Computed values

alpha-Al2O3 (R-3c), C on O's site next to Zr on Al's site, charge 0, spin 1/2, about C1 symmetry, nucleus: Al with 6 O at 1.85 to 1.98 Å, 4.56 Å from the atom with the most spin | HSE (remark: the isotropic part lacks core polarization) | smallest-magnitude principal component of A(²⁷Al) 5.92 MHz | ²⁷Al principal hyperfine constant A_ii (middle in magnitude) 5.95 MHz | ²⁷Al principal hyperfine constant A_ii (largest in magnitude) 8.42 MHz